First-principles data

We ran r²SCAN with semicore states on an O atom (bonded to 2 Ga and 2 Zn at 1.89 to 2.07 Å) in amorphous Ga-Zn oxide (Ga:Zn = 2:1) (defect-free, quenched sample 1) (remark: such values missed their lab check; a learned potential made the glass) and found that its ¹⁷O quadrupolar coupling constant C_Q is 3.35 MHz.
When the gas-phase dissociative electron attachment e⁻ + SnMe(NH2) → Sn(NH2) + CH3⁻ is calculated with r²SCAN-D4//ωB97X-D3(BJ) (remark: not checked against measurements), the thermodynamic energy threshold E_thr at 0 K is 2.39 eV.
When rhodium silicide (Rh2Si) in Pnma is calculated with PBEsol + defect scattering theory (remark: not checked against measurements; this defect holds the excess only above a site fraction of about 2e-08 at 400 °C), the off-stoichiometry residual resistivity coefficient per at.% Si excess at low defect concentration, for Si atoms occupying the 4c Rh site with shortest bond to Si (2.47 Å) is 54.4 μΩ-cm.
When an O atom (in CH3O3S; bonded to S, and to Hf of the surface; one of 2 alike) of reacted MeSO3H (split into CH3O3S (on Hf) and H (on O)) on OH-terminated m-HfO2(-111) (terminal OH: 2.3 nm⁻², bridging OH: 2.3 nm⁻²) (θ = 0.76 nm⁻²) is calculated with r²SCAN+rVV10 (remark: other products may be lower), the r(O-S) is 1.49 angstrom, the adsorbate–surface O–Hf bond length is 2.24 angstrom and the height relative to the topmost heavy atom of the surface before adsorption is 0.6 angstrom.
When the gas-phase ligand exchange ScCl3 + SiH3N(CH3)2 → Sc(N(CH3)2)Cl2 + SiH3Cl is calculated with PBE0-D3(BJ)//ωB97X-D3(BJ) (remark: not checked against measurements), the enthalpy change of the reaction at 298 K is 35.8 kJ/mol.
We ran HSE06 + Boltzmann transport with a constant mean free path on Ca6Cu2Sn7 in C2/m (r2SCAN structure, axes b < c < a) (remark: the same calculation in r2SCAN missed its lab check; so anisotropic that a polycrystal's value can lie far from the mean; numerically unsure, as it hardly conducts in one direction) and found that its ordinary Hall coefficient R_0 in the weak-field limit at 295 K, averaged over directions (negative for electron-like carriers) is 11.5 ×10⁻¹⁰ m³/C.
We ran PBEsol ΔSCF on r²SCAN+rVV10 geometries on a C atom (bonded to H, 2 C and Co; one of 5 alike) of intact adsorbed CoCp(CO)2 on clean Mo(110) (θ = 0.89 nm⁻²) (remark: not checked against measurements) and found that its core-level C 1s binding-energy shift (relative to C bonded to H, 2 C and Co in gaseous CoCp(CO)2, after adding the adsorbate-free surface's work function) is -1.60 eV.
When an O atom (bonded to 2 Si at 1.62 to 1.66 Å with an angle of 121°; 3.3 Å from the defect's centre; 1.8 Å into the Si from the interface) at a Si dangling bond (backed by three Si, a model of the Pb1 centre) (charge +1; 1.4 Å into the Si from the interface) in a stack of Si4O5N2 on (001) silicon is calculated with PBEsol ΔSCF on HSE06 geometries (remark: atoms' shifts narrowly missed their lab check; one small model of the interface), the O 1s chemical shift relative to the same atom in the absence of the defect is 0.37 eV, the contribution of initial-state effects to the oxygen 1s XPS shift compared with the same atom without the defect is 0.47 eV and the contribution of final-state screening to the oxygen 1s XPS shift compared with the same atom without the defect is -0.10 eV.
We ran RPBE//rev-vdW-DF2 on the reaction (CH3)3CN* → CH3C(CH2)(CH3)N* + H* on N-terminated ε-TaN(10-11) (remark: not checked against measurements) and found that its energy of reaction with all species adsorbed separately is -0.33 eV.
When the reaction AsH3(g) → AsH2* + H* (dissociative adsorption; AsH2 goes to the Si atom and H to the Ge atom) at the two atoms of one dimer (bare Si and bare Ge) on 2×1-reconstructed clean Si(001) (surface supercell of 2.36 nm²) is calculated with transition-state theory on HSE06-D3(BJ)//r²SCAN+rVV10 (remark: r2SCAN+rVV10 missed its lab check on barriers), the log10 of the rate in s⁻¹ per unoccupied site for gas-phase reactant at 1 Torr crossing the barrier at 600 °C is 4.6, the log10 of the rate in s⁻¹ per unoccupied site for gas-phase reactant at 1 Torr crossing the barrier at 800 °C is 4.3, the log10 of the rate in s⁻¹ per unoccupied site for gas-phase reactant at 1 Torr crossing the barrier at 1000 °C is 4.1, the log10 k_ads→TS (k in s⁻¹) at 400 °C is 7.0, the log10 k_ads→TS (k in s⁻¹) at 600 °C is 8.3 and the log10 k_ads→TS (k in s⁻¹) at 800 °C is 9.1.
When CH3CH(CH3)CH3* → CH3C(CH3)CH3* + H* on Ru(10-15) is calculated with optB88-vdW//rev-vdW-DF2 (remark: not checked against measurements), the energy of reaction with all species adsorbed separately is -0.17 eV.
When a Ga atom (neighbours O at 1.84, 1.84 and 1.85 Å; nearest metal Ga at 2.98 Å; 1.76 Å from the defect) with the most spin in its sphere at an O vacancy (charge +1; the missing O was bonded to 2 Ga and 1 Zn; nearest metals Ga at 1.8 Å, Ga at 1.8 Å, Zn at 2.4 Å, Ga at 3.9 Å and In at 3.9 Å) in non-crystalline InGaZnO4 is calculated with HSE06 on r²SCAN geometries (remark: not checked against measurements; a learned potential made the glass; this method's Ga and In couplings were 30 to 70% too small in two measured radicals; the isotropic part lacks core polarization; this form is never the stable one in HSE06), the isotropic ⁶⁹Ga hyperfine interaction A_iso is 835 MHz, the ⁶⁹Ga principal hyperfine coupling (smallest in magnitude) is 777 MHz, the gallium-69 principal hyperfine parameter A of intermediate magnitude is 782 MHz and the ⁶⁹Ga hyperfine principal value (largest in magnitude) is 944 MHz.
When Hf on Zn's site with added H near the interface of amorphous Al2O3 on amorphous InGaZn4O7 (2.3 Å into the amorphous InGaZn4O7 from interface 1) is calculated with HSE (remark: one site in one model), the total spin moment in charge state +1 is 0.00 μ_B.
We ran optB88-vdW//rev-vdW-DF2 on H2 on Al/Sc-terminated Al3Sc(111) with 13.8 preadsorbed N atoms/nm² (A = 1.16 nm²) (remark: the same calculation in rev-vdW-DF2 missed its lab check on clean surfaces; the surface itself rearranges; the layer rearranges into a lower form than its reference; the layer is metastable) and found that its surface binding energy of the adsorbate, E_b (negative if bound) is -0.10 eV.
We ran rev-vdW-DF2 on loss of one H atom from adsorbed CHC to the surface, forming C2* and H*, on Si-terminated WSi2(112) in the tetragonal phase (remark: a much lower path may exist) and found that its stretched C-H bond length in the TS geometry (bond breaking) is 1.55 angstrom, its ν_imag of the transition state (magnitude, slab frozen) is 1022 1/cm, its Bader charge on the adsorbate in the transition state (net) is -2.18 e and its zero-point energy correction to the forward activation energy is -0.17 eV.
We ran transition-state theory on HSE06-D3(BJ)//r²SCAN+rVV10 on the reaction Ge-H* + HfCl4 → Ge-HfCl3* + HCl (ligand exchange on a hydrogen-ended surface) on H-covered Ge(100)-(2×1) at 1 ML (one H per dimer atom) (surface supercell of 1.28 nm²) (remark: not checked against measurements; the products lie above the transition state) and found that its log10 k_ads→TS (k in s⁻¹) at 300 °C is 0.5 and its log10 k_ads→TS (k in s⁻¹) at 400 °C is 2.4.
We ran RPBE//r²SCAN+rVV10 on the reaction Hf(NEtMe)4 → Hf(NEtMe)3* + NEtMe* (dissociative adsorption) on bare TiN(100) (1.16 nm² cell) (remark: not checked against measurements; its electronic state is in doubt) and found that its binding energy before reaction (negative if bound) is 1.32 eV.
We ran rev-vdW-DF2 on Cl substituting for Si at the coincidence interface of Si-terminated CoSi2(111) with two sheets of graphene (one solute atom per 1.10 nm², matched at 3:7 surface cells, rotated by 10.9°, graphene strained by 0.1% and 0.1%) (remark: not checked against measurements; an idealized interface, with no sites tried inside the graphene) and found that its segregation energy at the most stable site, relative to a substitutional site in bulk CoSi2 (negative = favorable segregation) is -2.95 eV.
We ran GGA-PBEsol on (Al, Ta)-codoped t-ZrO2 (P42/nmc) with dopants on 6.25% and 6.25% of cation sites, respectively (epitaxially strained to the (001) plane of the polar phase at 0% biaxial strain, in its own lowest-energy orientation, single Zr28Al2Ta2O64 SQS) (remark: not checked against measurements; the tetragonal cell is distorted, and is tetragonal only on average) and found that its shortest lattice parameter of the pseudocubic cell is 5.012 angstrom, its intermediate pseudocubic lattice constant is 5.058 angstrom and its length of the longest pseudocubic cell edge is 5.257 angstrom.
We ran LAK on r²SCAN geometries on an In atom (bonded to 6 O; 3.20 Å from the defect) at interstitial H (charge -1; as a hydroxyl; nearest metals Ga at 2.4 Å, In at 2.7 Å, In at 2.8 Å, In at 2.8 Å and In at 3.2 Å) in amorphous InGaO_x (In/Ga = 2/1) (remark: such values missed their lab check, which had only other elements; a learned potential made the glass; it may ionize in a larger cell; metals trap two of the electrons, and in HSE06 such forms are almost never as stable as charge +1) and found that its nuclear quadrupole interaction constant C_Q(¹¹⁵In) is -187 MHz.
When gaseous Te(tBu) (name: (tert-butyl)tellurium) is calculated with r²SCAN-D4//ωB97X-D3(BJ) (remark: not checked against measurements), the vertical ionization potential is 7.94 eV, the AIE is 7.88 eV, the EA (vertical) is 1.69 eV, the adiabatic electron affinity (AEA) is 1.76 eV and the vertical detachment energy of the anion is 1.77 eV.
When a freestanding (001)-oriented rutile TiO2 (P42/mnm) film 10 cation layers thick (bare surfaces) is calculated with one-shot HSE06 on r²SCAN+rVV10 orbitals and geometries (remark: not checked against measurements; one-shot gaps come out too wide in this compound; the k-mesh can miss a band edge), the χ (bulk CBM, two-surface average) is 2.83 eV.
We ran transition-state theory on ωB97M-V//r²SCAN+rVV10 on the reaction O-HfBr3* + NH3 → O-HfBr2(NH2)* + HBr (co-reactant's ligand exchange; following O-H* + HfBr4 → O-HfBr3* + HBr; the grafted Hf is bonded to one O and one OH of the surface) on hydroxylated α-cristobalite SiO2(101) with 4.9 single silanols per nm² (surface supercell of 1.63 nm²) (remark: r2SCAN+rVV10 missed its lab check on barriers; the products lie above the transition state) and found that its log10 of the rate in s⁻¹ per unoccupied site for gas-phase reactant at 1 Torr crossing the barrier at 300 °C is -4.8, its log10 of the rate in s⁻¹ per unoccupied site for gas-phase reactant at 1 Torr crossing the barrier at 400 °C is -3.9, its log10 k_ads→TS (k in s⁻¹) at 100 °C is -12.5, its log10 k_ads→TS (k in s⁻¹) at 200 °C is -7.3, its log10 k_ads→TS (k in s⁻¹) at 300 °C is -3.8 and its log10 k_ads→TS (k in s⁻¹) at 400 °C is -1.4.
When the reaction [C8H17S]* + Mo(CO)6 → [C8H17S]Mo(CO)5* + CO at a full inhibitor layer of 1-octanethiol (bound by OctSH + OH* → C8H17S* + H2O; 4.5 per nm²) on amorphous Al2O3 with 7.2×10¹⁴ OH/cm² (supercell area of 1.11 nm²) is calculated with rev-vdW-DF2//r²SCAN+rVV10 (remark: not checked against measurements; one patch of a glass that a learned potential made; the separated products may be too high; the slab has a lower form), the ΔE_r for non-interacting reactants going to non-interacting products is 1.96 eV.
When an adsorbed aluminum cluster of 5 atoms on graphene (non-reacted adsorption configuration) is calculated with r²SCAN+rVV10 (remark: this method missed its lab check; a larger cell may hold a lower, longer shape), the energy of the heaped or upright form less the flat-lying form is 0.14 eV.
When the reaction SiH3CH3(g) → SiH2CH3* + H* (dissociative adsorption; SiH2CH3 goes to the C atom and H to the Si atom) at an atom of a step's edge and a top atom bonded to it (bare Si and bare C) on 4H-polytype SiC, (000-1) surface with bilayer steps, remaining dangling bonds terminated by H (surface supercell of 2.62 nm²) is calculated with transition-state theory on RPBE//r²SCAN+rVV10 (remark: r2SCAN+rVV10 missed its lab check on barriers), the log10 of the rate in s⁻¹ per unoccupied site for gas-phase reactant at 1 Torr crossing the barrier at 1100 °C is -0.3, the log10 of the rate in s⁻¹ per unoccupied site for gas-phase reactant at 1 Torr crossing the barrier at 1350 °C is 0.1 and the log10 of the rate in s⁻¹ per unoccupied site for gas-phase reactant at 1 Torr crossing the barrier at 1600 °C is 0.3.
When 2D SnS (monolayer, SnS prototype) (uniaxial strain ε = +4% (zigzag), other in-plane axis fixed, optimized from a polar initial guess) is calculated with r²SCAN+rVV10 (remark: not checked against measurements), the absolute Γ-point VBM position (referenced to the vacuum above) is -5.043 eV and the conduction band minimum relative to the vacuum above (at 0.79 of the way from Γ to X) is -3.098 eV.
We ran ωB97M-V//r²SCAN+rVV10 on the reaction MoO2(acac)* + H2 → MoHO2* + Hacac on β-Si3N4(0001) with 6.0 OH and 6.0 NH per nm², carrying the product of O-H* + MoO2(acac)2 → O-MoO2(acac)* + Hacac (1.50 nm² cell) (remark: not checked against measurements; the slab has a lower form) and found that its E_TS − E_IS, with the adsorbed state as initial state (IS) is 1.40 eV, its saddle-point energy relative to the isolated reactants is 1.36 eV, its reaction energy with the products still adsorbed, referenced to the separated reactants is 0.88 eV, its ΔE_r for non-interacting reactants going to non-interacting products is 1.71 eV and its gaseous product desorption energy is 0.83 eV.
We ran r²SCAN+rVV10//rev-vdW-DF2 on bond scission in SiF2I2* yielding SiFI2* + F* on hexagonal MoSi2(10-11) terminated by Si atoms (remark: not checked against measurements; an adsorbate has partly split) and found that its energy of reaction with all species adsorbed separately is -0.67 eV.
We ran harmonic transition-state theory on RPBE//rev-vdW-DF2 on the reaction cyclo[CH2CHCHCHCH2CHCHCH]* + O* → cyclo[CCHCH2CHCHCHCH2CH]* + OH* on Rh(111) and found that its log10 of the forward rate constant in site⁻¹ s⁻¹ at 200 °C and unit coverages is -2.9, its log10 of the forward rate constant in site⁻¹ s⁻¹ at 300 °C and unit coverages is -0.1, its log10 of the forward rate constant in site⁻¹ s⁻¹ at 400 °C and unit coverages is 1.9 and its log10 of the reverse rate coefficient in s⁻¹ per surface site at 300 °C, for unit coverages of the reacting species is 2.8.
When the Ta interstitial in Si-I (net magnetization 1 μB (q = 0), 0 μB (q = -1)) is calculated with r²SCAN (remark: such barriers missed their lab check, and real ones can be far lower), the classical e⁻ capture barrier (CCD curve crossing, q_initial = 0) is 0.01 eV, the activation barrier for capture of an electron at charge 0, Marcus model is 0.01 eV and the Marcus hole-capture barrier, q = -1 is 1.44 eV.
When the binding of F⁻ to [YF5(H2O)]²⁻ in water to give [YF6]³⁻ and H2O is calculated with ωB97M-V/SMD//B3LYP-D4 with 12 explicit outer waters (remark: this method missed its lab check; the method's mean absolute error on like measurements is 1.8 log units), the decadic logarithm of the complexation constant at 25 °C is 1.0 and the standard Gibbs free energy of reaction at 25 °C is -5.5 kJ/mol.